First-principles data

* Pb3CdSSe3(010) surface in #8, 4.2 Å film: HISS calculated band gap E_g 2.72 eV